Calculated properties

Task: estimate the LAK on r2SCAN geometries result for an O atom (bonded to 2 In and 2 Ga; 3.33 Å from the defect) at an O vacancy holding two H (charge +2; as one H on metal and a hydroxyl; the missing O was bonded to 1 In, 1 Ga and 2 Zn; nearest metals Zn at 1.9 Å, Zn at 2.0 Å, Ga at 2.2 Å, In at 2.4 Å and Ga at 3.5 Å) in amorphous indium gallium zinc oxide with an atomic ratio of In:Ga:Zn = 1:4:1 (remark: such values missed their lab check; a learned potential made the glass; the structure isn't a minimum in HSE06).
Answer: quadrupole coupling C_Q of ¹⁷O -2.52 MHz

Task: estimate the HSE06 on r2SCAN geometries result for an O atom (bonded to 3 In and 1 Zn; 3.96 Å from the defect) at interstitial H (charge -1; as a hydroxyl; nearest metals In at 2.6 Å, In at 2.7 Å, In at 2.7 Å, In at 3.0 Å and In at 3.1 Å) in amorphous indium gallium zinc oxide with an atomic ratio of In:Ga:Zn = 4:1:1 (remark: such values missed their lab check; a learned potential made the glass; it may ionize in a larger cell; metals trap two of the electrons, and in HSE06 such forms are almost never as stable as charge +1).
Answer: quadrupole coupling C_Q of ¹⁷O -1.44 MHz

Task: estimate the HSE06 on r2SCAN geometries result for an O atom (bonded to 3 Ga; 2.01 Å from the defect) at an O vacancy with one H 2.1 Å away (charge -1; as H on metal; the missing O was bonded to 3 Ga; the metals nearest to the vacant site are Ga at 1.5 Å, Ga at 1.6 Å, Ga at 2.1 Å, Ga at 3.2 Å and Zn at 3.3 Å) in amorphous Ga-Zn oxide (Ga:Zn = 5:1) (remark: such values missed their lab check; a learned potential made the glass; metals trap two of the electrons).
Answer: quadrupole coupling C_Q of ¹⁷O 3.20 MHz

Task: estimate the LAK on r2SCAN geometries result for an O atom (bonded to 2 In and 1 Ga; 3.94 Å from the defect) at an O vacancy with one H 3.7 Å away (charge -1; as H on metal; the missing O was bonded to 2 In and 2 Zn; the metals nearest to the vacant site are Zn at 1.8 Å, In at 2.0 Å, Zn at 2.3 Å, In at 2.7 Å and In at 3.4 Å) in amorphous indium gallium zinc oxide with an atomic ratio of In:Ga:Zn = 5:1:6 (remark: such values missed their lab check; a learned potential made the glass; it may ionize in a larger cell; metals trap two of the electrons, and in HSE06 such forms are almost never as stable as charge +1).
Answer: quadrupole coupling C_Q of ¹⁷O 3.05 MHz

Q: What does r²SCAN give for an O atom (bonded to 2 Ga and 1 Zn at 1.84 to 2.07 Å) (the lower in coupling of 2 such) in a-GaZnO (Ga:Zn = 2:1) (defect-free, quenched sample 5) (remark: such values missed their lab check; a learned potential made the glass; the sign means little, as η is near 1)?
A: The quadrupole coupling C_Q of ¹⁷O is 4.32 MHz and the field-gradient asymmetry η is 0.91.

Task: estimate the HSE06 on r2SCAN geometries result for an O atom (bonded to 2 In and 2 Ga at 1.84 to 2.29 Å) in amorphous indium gallium zinc oxide with an atomic ratio of In:Ga:Zn = 2:3:1 (defect-free, quenched sample 6) (remark: such values missed their lab check; a learned potential made the glass).
Answer: quadrupole coupling C_Q of ¹⁷O 3.95 MHz

Task: estimate the HSE06 on r2SCAN geometries result for an O atom (bonded to 4 In; 3.14 Å from the defect) at an O vacancy holding two H (charge 0; as two H on metals; the missing O was bonded to 4 In; nearest metals In at 2.1 Å, In at 2.2 Å, In at 2.4 Å, In at 2.9 Å and In at 3.9 Å) in a-In<sub>2</sub>O<sub>3</sub> (remark: such values missed their lab check; a learned potential made the glass).
Answer: quadrupole coupling C_Q of ¹⁷O 3.47 MHz

Task: estimate the r²SCAN result for an O atom (bonded to 1 Ga and 3 Zn; 3.49 Å from the defect) at an O vacancy (charge 0; the missing O was bonded to 1 Ga and 2 Zn; nearest metals Zn at 1.6 Å, Zn at 1.6 Å, Ga at 2.4 Å, Zn at 2.7 Å and Zn at 2.8 Å) in amorphous Ga-Zn oxide (Ga:Zn = 1:5) (remark: such values missed their lab check; a learned potential made the glass; the sign means little, as η is near 1).
Answer: quadrupole coupling C_Q of ¹⁷O 3.22 MHz and field-gradient asymmetry η 0.92

Q: What does r²SCAN give for an O atom (bonded to 4 In; 3.24 Å from the defect) at interstitial H (charge -1; as a hydroxyl; nearest metals In at 2.5 Å, In at 2.5 Å, In at 2.7 Å, Zn at 2.8 Å and In at 2.9 Å) in a-InZnO (In:Zn = 1:1) (remark: such values missed their lab check; a learned potential made the glass; it may ionize in a larger cell; metals trap two of the electrons, and in HSE06 such forms are almost never as stable as charge +1)?
A: The quadrupole coupling C_Q of ¹⁷O is 2.78 MHz and the field-gradient asymmetry η is 0.71.

Q: What does r²SCAN give for an O atom (bonded to 4 In; 3.27 Å from the defect) at interstitial H (charge -1; as H on metal; nearest metals In at 1.8 Å, In at 2.2 Å, In at 2.8 Å, Ga at 3.6 Å and In at 3.6 Å) in amorphous indium gallium zinc oxide with an atomic ratio of In:Ga:Zn = 3:1:1 (remark: such values missed their lab check; a learned potential made the glass; the structure isn't a minimum in HSE06; usually not the lowest form at this charge; includes a lasting rearrangement of the glass)?
A: The quadrupole coupling C_Q of ¹⁷O is -2.09 MHz and the field-gradient asymmetry η is 0.70.

Task: estimate the HSE06 on r2SCAN geometries result for an O atom (neighbours Ga at 1.89 Å (which has 4 O), Ga at 1.90 Å (3 O), In at 2.14 Å (5 O), In at 2.45 Å (6 O); 2.51 Å from the defect) at an O vacancy holding one H (charge +1; as H on metal; the missing O was bonded to 2 In and 2 Ga; nearest metals Ga at 1.8 Å, Ga at 2.1 Å, In at 2.5 Å, In at 2.6 Å and In at 3.6 Å) in amorphous indium gallium zinc oxide with an atomic ratio of In:Ga:Zn = 3:2:1 (remark: such values missed their lab check; a learned potential made the glass).
Answer: quadrupole coupling C_Q of ¹⁷O 4.17 MHz and field-gradient asymmetry η 0.56

Q: What does HSE06 on r2SCAN geometries give for an O atom (bonded to 3 Ga; 3.88 Å from the defect) at interstitial H (charge -1; as a hydroxyl; nearest metals Ga at 2.4 Å, In at 2.6 Å, Ga at 2.7 Å, Ga at 2.9 Å and Ga at 2.9 Å) in amorphous In-Ga oxide (In:Ga = 1:5) (remark: such values missed their lab check; a learned potential made the glass; metals trap two of the electrons, and in HSE06 such forms are almost never as stable as charge +1)?
A: The quadrupole coupling C_Q of ¹⁷O is 6.49 MHz.

Q: What does LAK on r2SCAN geometries give for an O atom (bonded to 2 In and 2 Zn; 2.97 Å from the defect) at an O vacancy holding one H (charge -1; as H on metal; the missing O was bonded to 1 In and 3 Zn; nearest metals In at 1.5 Å, Zn at 1.8 Å, Zn at 1.9 Å, Zn at 2.2 Å and In at 3.3 Å) in amorphous In-Zn oxide (In:Zn = 1:3) (remark: such values missed their lab check; a learned potential made the glass; it may ionize in a larger cell; metals trap two of the electrons, and in HSE06 such forms are almost never as stable as charge +1)?
A: The quadrupole coupling C_Q of ¹⁷O is 2.31 MHz.

Task: estimate the LAK on r2SCAN geometries result for an O atom (bonded to 1 In, 1 Ga and 1 Zn; 2.90 Å from the defect) at an O vacancy holding one H (charge -1; as H on metal; the missing O was bonded to 1 In and 2 Ga; nearest metals Ga at 1.9 Å, In at 2.0 Å, Ga at 2.5 Å, Zn at 2.7 Å and In at 3.1 Å) in amorphous In-Ga-Zn oxide (In:Ga:Zn = 1:2:1) (remark: such values missed their lab check; a learned potential made the glass; metals trap two of the electrons, and in HSE06 such forms are almost never as stable as charge +1; includes a lasting rearrangement of the glass).
Answer: quadrupole coupling C_Q of ¹⁷O 4.37 MHz

Task: estimate the HSE06 on r2SCAN geometries result for an O atom (bonded to 1 In, 1 Ga and 1 Zn; 3.03 Å from the defect) at an O vacancy (charge +2; the missing O was bonded to 1 In, 1 Ga and 2 Zn; nearest metals Zn at 2.2 Å, Ga at 2.3 Å, Zn at 2.4 Å, In at 2.6 Å and Zn at 3.4 Å) in amorphous indium gallium zinc oxide with an atomic ratio of In:Ga:Zn = 2:1:3 (remark: such values missed their lab check; a learned potential made the glass).
Answer: quadrupole coupling C_Q of ¹⁷O 5.09 MHz

Q: What does LAK on r2SCAN geometries give for an O atom (bonded to 2 In and 2 Zn; 3.37 Å from the defect) at interstitial H (charge +1; as a hydroxyl; nearest metals Ga at 2.5 Å, In at 2.6 Å, In at 2.6 Å, In at 2.9 Å and In at 3.1 Å) in amorphous indium gallium zinc oxide with an atomic ratio of In:Ga:Zn = 5:1:3 (remark: such values missed their lab check; a learned potential made the glass)?
A: The quadrupole coupling C_Q of ¹⁷O is 2.33 MHz.

Q: What does LAK on r2SCAN geometries give for an O atom (bonded to 1 In, 1 Ga and 1 Zn; 2.80 Å from the defect) at an O vacancy with one H 4.2 Å away (charge -1; as H on metal; the missing O was bonded to 1 In and 3 Zn; the metals nearest to the vacant site are Ga at 1.5 Å, In at 1.8 Å, Zn at 2.5 Å, Zn at 2.6 Å and Zn at 3.3 Å) in amorphous indium gallium zinc oxide with an atomic ratio of In:Ga:Zn = 1:1:4 (remark: such values missed their lab check; a learned potential made the glass; metals trap two of the electrons, and in HSE06 such forms are almost never as stable as charge +1)?
A: The quadrupole coupling C_Q of ¹⁷O is 4.73 MHz.

Q: What does r²SCAN give for an O atom (bonded to 2 In, 1 Ga and 1 Zn; 3.23 Å from the defect) at an O vacancy with one H 4.3 Å away (charge +1; as H on metal; the missing O was bonded to 3 Ga and 1 Zn; the metals nearest to the vacant site are Ga at 2.1 Å, Zn at 2.2 Å, Ga at 2.4 Å, Ga at 2.5 Å and Ga at 3.1 Å) in reduced-density amorphous InGaZnO<sub>4</sub> (ρ = 5.53 g cm⁻³) (remark: such values missed their lab check; a learned potential made the glass; the structure isn't a minimum in HSE06)?
A: The quadrupole coupling C_Q of ¹⁷O is 3.54 MHz and the field-gradient asymmetry η is 0.88.

Task: estimate the r²SCAN result for an O atom (bonded to 1 Ga and 3 Zn; 3.12 Å from the defect) at an O vacancy with one H 4.0 Å away (charge -1; as H on metal; the missing O was bonded to 1 Ga and 2 Zn; the metals nearest to the vacant site are Zn at 1.4 Å, Zn at 1.7 Å, Ga at 2.1 Å, Ga at 3.1 Å and Zn at 3.2 Å) in a-GaZnO (Ga:Zn = 1:2) (remark: such values missed their lab check; a learned potential made the glass; metals trap two of the electrons, and in HSE06 such forms are almost never as stable as charge +1).
Answer: quadrupole coupling C_Q of ¹⁷O -2.70 MHz and field-gradient asymmetry η 0.75

Task: estimate the LAK on r2SCAN geometries result for an O atom (bonded to 1 In and 2 Ga; 2.97 Å from the defect) at an O vacancy (charge 0; the missing O was bonded to 2 In and 1 Ga; nearest metals In at 1.6 Å, Ga at 1.8 Å, In at 2.7 Å, Ga at 3.0 Å and Ga at 3.3 Å) in a-InGaO (In:Ga = 1:2) (remark: such values missed their lab check; a learned potential made the glass).
Answer: quadrupole coupling C_Q of ¹⁷O 5.41 MHz

Task: estimate the HSE06 on r2SCAN geometries result for an O atom (neighbours Ga at 1.90 Å (which has 4 O), Ga at 1.94 Å (4 O), Ga at 1.98 Å (5 O); 1.47 Å from the defect) at an O vacancy (charge +2; the missing O was bonded to 4 Ga; nearest metals Ga at 2.1 Å, Ga at 2.1 Å, Ga at 2.3 Å, Ga at 2.4 Å and Ga at 3.1 Å) in amorphous Ga2O3 (remark: such values missed their lab check; a learned potential made the glass).
Answer: quadrupole coupling C_Q of ¹⁷O 5.86 MHz and field-gradient asymmetry η 0.58

Q: What does r²SCAN give for an O atom (bonded to 3 In and 1 Zn; 3.06 Å from the defect) at interstitial H (charge +1; as a hydroxyl; nearest metals Zn at 2.4 Å, Zn at 2.5 Å, Zn at 2.6 Å, Zn at 2.7 Å and In at 2.7 Å) in a-InZnO (In:Zn = 1:2) (remark: such values missed their lab check; a learned potential made the glass)?
A: The quadrupole coupling C_Q of ¹⁷O is -1.30 MHz and the field-gradient asymmetry η is 0.70.

Task: estimate the r²SCAN result for an O atom (bonded to 1 Ga and 2 Zn; 3.75 Å from the defect) at interstitial H (charge -1; as a hydroxyl; nearest metals Zn at 2.5 Å, Ga at 2.6 Å, Ga at 2.6 Å, Zn at 2.7 Å and Zn at 2.9 Å) in a-GaZnO (Ga:Zn = 1:1) (remark: such values missed their lab check; a learned potential made the glass; metals trap two of the electrons).
Answer: quadrupole coupling C_Q of ¹⁷O 5.87 MHz and field-gradient asymmetry η 0.40

Q: What does HSE06 on r2SCAN geometries give for an O atom (bonded to 2 In and 2 Zn at 2.00 to 2.21 Å) in a-InZnO (In:Zn = 1:5) (defect-free, quenched sample 5) (remark: such values missed their lab check; a learned potential made the glass)?
A: The quadrupole coupling C_Q of ¹⁷O is 2.42 MHz.

Q: What does HSE06 on r2SCAN geometries give for an O atom (bonded to 3 In; 2.96 Å from the defect) at an O vacancy holding one H (charge +1; as H on metal; the missing O was bonded to 3 In and 1 Ga; nearest metals Ga at 1.9 Å, In at 2.3 Å, In at 2.5 Å, In at 2.8 Å and In at 3.5 Å) in amorphous indium gallium zinc oxide with an atomic ratio of In:Ga:Zn = 10:1:1 (remark: such values missed their lab check; a learned potential made the glass)?
A: The quadrupole coupling C_Q of ¹⁷O is 4.26 MHz.

Task: estimate the LAK on r2SCAN geometries result for an O atom (bonded to 4 In; 3.53 Å from the defect) at an O vacancy holding one H (charge +1; as H on metal; the missing O was bonded to 3 In; nearest metals In at 2.1 Å, In at 2.3 Å, In at 2.4 Å, Zn at 3.1 Å and In at 3.8 Å) in a-InZnO (In:Zn = 5:1) (remark: such values missed their lab check; a learned potential made the glass; the sign means little, as η is near 1).
Answer: quadrupole coupling C_Q of ¹⁷O 1.27 MHz

Q: What does LAK on r2SCAN geometries give for an O atom (bonded to 3 In and 1 Ga; 3.13 Å from the defect) at interstitial H (charge +1; as a hydroxyl; nearest metals In at 2.5 Å, In at 2.5 Å, In at 2.6 Å, In at 2.9 Å and Ga at 3.0 Å) in a-InGaO (In:Ga = 2:1) (remark: such values missed their lab check; a learned potential made the glass)?
A: The quadrupole coupling C_Q of ¹⁷O is 2.01 MHz.